formula  case  theory  remark  result
bare (0001)-oriented ruthenium surface  ordered monolayer of the amine C4H11N (R-NH2 → RNH2*, R = butyl)  BEEF-vdW on rev-vdW-DF2 geometries  this kind of calculation missed its lab check  most stable coverage by energy per molecule (among 3.97, 4.54 and 5.29) 4.54 molecules/nm²
OH-covered (0001) face of α-Al₂O₃ bearing 15.3 bridging OH groups per square nanometre  ordered monolayer of the silanetriol C12H12O3Si (O-H* + R-Si(OH)3 → O-Si(OH)2R* + H2O, R = biphenyl-4-yl)  r²SCAN+rVV10 on rev-vdW-DF2 geometries  this kind of calculation missed its lab check; the silanes aren't cross-linked  preferred areal density based on per-molecule energy (3.41 versus 5.11) 3.41 molecules/nm²
bare W(110)  ordered monolayer of the thiol C8H18S (R-SH → RS* + ½ H2, R = octyl)  BEEF-vdW on rev-vdW-DF2 geometries  this kind of calculation missed its lab check  most stable coverage by energy per molecule (among 3.54, 4.04 and 4.72) 3.54 molecules/nm²
bare (0001)-oriented cobalt surface  ordered monolayer of the phosphonic acid C8H19O3P (R-PO(OH)2 → RPO3* + H2, R = octyl)  r²SCAN+rVV10 on rev-vdW-DF2 geometries  this kind of calculation missed its lab check  most stable coverage by energy per molecule (among 3.17, 3.81 and 4.76) 4.76 molecules/nm²
clean monoclinic ZrO₂(1̄11)  ordered monolayer of the amine C4H11N (R-NH2 → RNH2*, R = butyl)  r²SCAN+rVV10 on rev-vdW-DF2 geometries  this kind of calculation missed its lab check  preferred areal density based on per-molecule energy (2.25 versus 4.51) 2.25 molecules/nm²
bare (111)-oriented silver surface  ordered monolayer of the carboxylic acid C13H26O2 (R-COOH → RCOO* + ½ H2, R = dodecyl)  r²SCAN+rVV10 on rev-vdW-DF2 geometries  this kind of calculation missed its lab check  most stable coverage by energy per molecule (among 3.97, 4.63 and 5.56) 5.56 molecules/nm²
bare (111)-oriented copper surface  ordered monolayer of the thiol C6H5F9S (R-SH → RS* + ½ H2, R = 1H,1H,2H,2H-perfluorohexyl)  optB88-vdW on rev-vdW-DF2 geometries  this kind of calculation missed its lab check; without the metal adatoms that real thiolates bind  most stable coverage by energy per molecule (among 2.6, 3.04 and 3.64) 3.04 molecules/nm²
clean monoclinic WO₃(001)  ordered monolayer of the phosphonic acid C12H27O3P (R-PO(OH)2 → RPO3H* + H*, R = dodecyl, H* on a surface anion)  rev-vdW-DF2  this kind of calculation missed its lab check; at one density or more, protons moved, so the layer isn't quite the equation's product  preferred areal density based on per-molecule energy (1.84 versus 3.69) 1.84 molecules/nm²
H/Si(111) (1 ML, on-top sites)  ordered monolayer of the alkene C10H20 (Si-H* + R-CH=CH2 → Si-CH2CH2R*, R = octyl)  optB88-vdW on rev-vdW-DF2 geometries  this kind of calculation missed its lab check  most stable coverage by energy per molecule (among 3.13, 3.91 and 5.21) 3.91 molecules/nm²
clean monoclinic HfO₂(1̄11)  ordered monolayer of the alcohol C8H18O (R-OH → RO* + H*, R = octyl, H* on a surface anion)  BEEF-vdW on rev-vdW-DF2 geometries  this kind of calculation missed its lab check; at one density or more, protons moved, so the layer isn't quite the equation's product  preferred areal density based on per-molecule energy (2.29 versus 4.58) 2.29 molecules/nm²
bare Mo(110)  ordered monolayer of the phosphonic acid C12H11O3P (R-PO(OH)2 → RPO3H* + ½ H2, R = biphenyl-4-yl)  BEEF-vdW on rev-vdW-DF2 geometries  this kind of calculation missed its lab check  most stable coverage by energy per molecule (among 3.58, 4.09 and 4.77) 4.77 molecules/nm²
bare wurtzite ZnO(10-10)  ordered monolayer of the phosphonic acid C12H27O3P (R-PO(OH)2 → RPO3H* + H*, R = dodecyl, H* on a surface anion)  BEEF-vdW on rev-vdW-DF2 geometries  this kind of calculation missed its lab check; at one density or more, a proton has passed between the heads, so the equation gives their average form; at one density or more, protons moved, so the layer isn't quite the equation's product  most stable coverage by energy per molecule (among 2.39, 2.98 and 3.98) 2.39 molecules/nm²
clean TiO₂ anatase (101)  ordered monolayer of the amine C10H6F17N (R-NH2 → RNH2*, R = 1H,1H,2H,2H-perfluorodecyl)  BEEF-vdW on rev-vdW-DF2 geometries  this kind of calculation missed its lab check  most stable coverage by energy per molecule (among 2.07, 2.58 and 3.45) 3.45 molecules/nm²
uncoated TiN(100) substrate  ordered monolayer of the amine C6H7N (R-NH2 → RNH2*, R = phenyl)  rev-vdW-DF2  this kind of calculation missed its lab check  most stable coverage by energy per molecule (among 3.2, 3.74 and 4.48) 3.20 molecules/nm²
bare (111)-oriented gold surface  ordered monolayer of the thiol C12H26S (R-SH → RS* + ½ H2, R = dodecyl)  optB88-vdW on rev-vdW-DF2 geometries  this kind of calculation missed its lab check; without the metal adatoms that real thiolates bind; without the herringbone reconstruction  most stable coverage by energy per molecule (among 3.92, 4.58 and 5.49) 4.58 molecules/nm²
bare Cu2O(111)  ordered monolayer of the phosphonic acid C6H7O3P (R-PO(OH)2 → RPO3H* + H*, R = phenyl, H* on a surface anion)  r²SCAN+rVV10 on rev-vdW-DF2 geometries  this kind of calculation missed its lab check; a non-stoichiometric surface may be more stable; at one density or more, not every molecule is bonded to the surface; at one density or more, protons moved, so the layer isn't quite the equation's product; at one density or more, includes a rearrangement of the surface  preferred areal density based on per-molecule energy (3.23 versus 4.84) 3.23 molecules/nm²
OH-terminated α-quartz SiO₂(0001) with 9.7 geminal OH groups per nm²  ordered monolayer of the silanetriol C10H7F17O3Si (O-H* + R-Si(OH)3 → O-Si(OH)2R* + H2O, R = 1H,1H,2H,2H-perfluorodecyl)  rev-vdW-DF2  this kind of calculation missed its lab check; the silanes aren't cross-linked  preferred areal density based on per-molecule energy (2.44 versus 3.25) 2.44 molecules/nm²
β-Si3N4(0001) with 6.0 OH and 6.0 NH per nm²  ordered monolayer of the silanetriol C4H12O3Si (O-H* + R-Si(OH)3 → O-Si(OH)2R* + H2O, R = butyl)  BEEF-vdW on rev-vdW-DF2 geometries  this kind of calculation missed its lab check; the silanes aren't cross-linked  preferred areal density based on per-molecule energy (2 versus 4) 2.00 molecules/nm²
uncoated AlN(101̄0) substrate  ordered monolayer of the thiol C8H18S (R-SH → RS* + H*, R = octyl, H* on a surface anion)  r²SCAN+rVV10 on rev-vdW-DF2 geometries  this kind of calculation missed its lab check  most stable coverage by energy per molecule (among 2.59, 3.24 and 4.32) 3.24 molecules/nm²